compound  symmetry  system  theory  result
Cu₂GeTeS₂  Imm2  (110) surface, top layer a half-occupied layer of Te, then Cu  r2SCAN  displacement of surface tellurium atoms away from the middle of the slab 0.24 Å
L21 PrAu₂In  -  (110) surface, top layer PrAu₂In, then PrAu₂In  r2SCAN  displacement of surface praseodymium atoms away from the middle of the slab 0.10 Å; displacement of surface gold atoms away from the middle of the slab -0.08 Å; displacement of surface indium atoms away from the middle of the slab -0.01 Å
BaZn₂Sn₂ intermetallic  P4/nmm  (100) surface, top layer BaZn₂Sn₂, then BaZn₂Sn₂  r2SCAN  displacement of surface barium atoms away from the middle of the slab -0.04 Å; displacement of surface zinc atoms away from the middle of the slab -0.06 Å; displacement of surface tin atoms away from the middle of the slab 0.05 Å
SrAg₂SnSe₂S₂  C2  (101̄) surface, top layer SeS, then Ag  r2SCAN+rVV10  displacement of surface sulfur atoms away from the middle of the slab 0.03 Å; displacement of surface selenium atoms away from the middle of the slab 0.10 Å
Ti₄NiIr₃ intermetallic  I4/mmm  (114) surface, top layer Ti₄NiIr₃, then Ti₄NiIr₃  r2SCAN  displacement of surface iridium atoms away from the middle of the slab -0.19 Å; displacement of surface titanium atoms away from the middle of the slab 0.07 Å; displacement of surface nickel atoms away from the middle of the slab -0.24 Å
AlB2-type YB₂  -  (101̄0) surface, top layer a half-occupied layer of Y, then B  r2SCAN  displacement of surface yttrium atoms away from the middle of the slab -0.01 Å
RbZn2(HPO4)(PO4)  P-1  (001) surface, ending in H over O and PO  r2SCAN  displacement of surface hydrogen atoms away from the middle of the slab 0.12 Å
plutonium boride (PuB₆)  Pm3̄m  (100) surface, top layer a half-occupied layer of Pu, then B  r2SCAN  displacement of surface plutonium atoms away from the middle of the slab -0.42 Å
LaPtSn₃ intermetallic  Cmmm  (131) surface, top layer PtSn₃, then 2 La  r2SCAN  displacement of surface platinum atoms away from the middle of the slab -0.65 Å
chromium niobium sulfide (CrNb₄S₈)  P6₃/mmc  (0001) surface, top layer a half-occupied layer of Cr, then 4 S  r2SCAN  displacement of surface chromium atoms away from the middle of the slab -0.15 Å
samarium ruthenium boride (SmRu₂B₂)  Fddd  (001) surface, top layer Ru, then SmB₂  r2SCAN  displacement of surface ruthenium atoms away from the middle of the slab -0.22 Å
manganese indium fluoride (MnInF₃)  P1̄  (010) surface, top layer F, then In  r2SCAN+U+rVV10  displacement of surface fluorine atoms away from the middle of the slab -0.20 Å